First-principles data

When lead(IV) iodide (PbI₄) (#121) is calculated with hybrid DFT (HSE06), the calculated bandgap energy is 0.76 eV.
We ran AMSET (r2SCAN's bands fitted to HSE06's, with spin-orbit coupling) on Na₂ZrS₃ (sodium zirconium sulfide) (#12) (temperature: 300, bands: hse06, carriers: holes, doping: 19) and found that its thermoelectric power from AMSET for 10¹⁹ holes/cm³ at 300 K is 297 uV/K.
We ran r2SCAN+rVV10 on cesium platinum iodide (Cs₂PtI₆) (#139) and found that its net magnetization is 0.00 μB per atom.
When TlBiO₂ (thallium bismuth oxide) (#25) is calculated with HSE06 with spin-orbit coupling, the Eg (HSE06+SOC) is 1.57 eV, the HSE06 spin splitting at the valence band maximum is 21 meV, the CB-edge spin splitting Δc from HSE06 is 167 meV, the αR (CBM, HSE06) is 1.14 eV Å, the HSE06 single-axis weight of the spin polarisation at the bottom of the conduction band is 50 % and the overall weight of one spin axis in the CB-edge spin texture with the HSE06 hybrid functional is 50 %.
When niobium dioxyfluoride (NbO₂F) (#187) is calculated with DFT (PBEsol), the density is 3.67 g/cc. In experiments on NbO2F (cubic, Pm-3m), the density is 4 g/cm³ (298 K).
We ran DFT (r2SCAN) on BaOsO3 (Pm-3m) and found that its max. atomic moment is 0.88 μB, its magnetization is 0.33 T and its spin polarization ratio at the Fermi energy (absolute value) is 28 %.
When 3R-NbSe2 (R3m) is calculated with optB86b-vdW, the E_form is -0.87 eV per atom.
When TeSO₅ (#9) is calculated with r2SCAN+rVV10, the mean atomic volume is 13.6 Å^3/atom.
We ran r2SCAN+rVV10 on SbS₂ (#12) and found that its mean atomic volume is 26.7 Å^3/atom.
When Y3Sc3ReTe2 (P-62m) is calculated with DFT (PBE), the density is 6.23 g/cc, the signed distance to the hull of all other phases (positive above) is -46 meV atom⁻¹, the energy of cohesion is 4.89 eV per atom and the DOS(EF) is 0.78 per eV per atom.
When Y2C2S (C2/m) is calculated with r2SCAN+rVV10, the mean atomic volume is 16.8 Å^3/atom.
When Na3Ti2Si2O8(PO4) (Cc) is calculated with DFT (r2SCAN), the high-frequency dielectric constant is 3.32, the lowest optical phonon frequency at Γ is 58 cm^-1, the highest zone-centre vibrational frequency including the LO shift is 1173 cm^-1 and the mean infrared-active phonon frequency is 199 cm^-1.